DFT results

We ran DFT-PBE on ordered Sn0.5Ge0.5 (space group Pmma) (+1.5% shear strain between [100] and [010]) (remark: doubtful) and found that its density of states within about 0.2 eV of the Fermi level is 0.115 states/eV per atom.
We ran DFT-r2SCAN on Ca2Hg3Ge (space group R-3m) (remark: doubtful: the k-mesh, or the interpolation on it, may be too coarse) and found that its density of states within about 0.2 eV of the Fermi level is 0.423 states/eV per atom.
When Pb2Si3C2Ge3 (space group R3m) is calculated with SCAN, the density of states within about 0.2 eV of the Fermi level is 0.185 states/eV per atom.
We ran revPBE on InBeAs (space group P63/mmc) (on the lattice of LiBeAs) and found that its density of states within about 0.2 eV of the Fermi level is 0.343 states/eV per atom.
We ran r²SCAN+rVV10 on Ti2CN (space group R-3m) (at 2.5 GPa) and found that its density of states within about 0.2 eV of the Fermi level is 0.314 states/eV per atom and its mean Fermi velocity is 6.332 10⁵ m/s.
When ordered Hf0.5Zr0.5N (space group P-6m2) (-2.4% biaxial strain in the (0001) plane) is calculated with rSCAN, the density of states within about 0.2 eV of the Fermi level is 0.270 states/eV per atom.
We ran DFT-r2SCAN on ThCr2Si2-type LaPd2As2 (+3% biaxial strain in the (001) plane) and found that its density of states within about 0.2 eV of the Fermi level is 0.312 states/eV per atom, its energy relative to the unstrained cell is 12.55 meV/atom and its mean in-plane stress, positive in tension is 3.301 GPa.
We ran vdW-DF-cx on TiNbN2 (space group C2/m) (-0.75% uniaxial strain along [010]) and found that its density of states within about 0.2 eV of the Fermi level is 0.421 states/eV per atom.
When ordered CdTe0.75Se0.25 (space group R3m) is calculated with DFT-PBE, the density of states within about 0.2 eV of the Fermi level is 0.387 states/eV per atom.
When PtTe (space group P63/mmc) (at 1 GPa) is calculated with DFT-r2SCAN, the density of states within about 0.2 eV of the Fermi level is 0.506 states/eV per atom and the mean Fermi velocity is 6.996 10⁵ m/s.
We ran DFT-PBE on Fe2Pt3Ni3 (space group Cmmm) (-3% uniaxial strain along [010]) and found that its density of states within about 0.2 eV of the Fermi level is 0.842 states/eV per atom, its spin polarisation near the Fermi level is -55.26 %, its largest spin moment on one atom is 3.099 μB, its energy relative to the unstrained cell is 6.919 meV/atom and its uniaxial stress, positive in tension is -5.370 GPa.
When TaNi3Cu3Ga (space group Pmmm) (at 8 GPa) is calculated with optB88-vdW, the density of states within about 0.2 eV of the Fermi level is 0.957 states/eV per atom.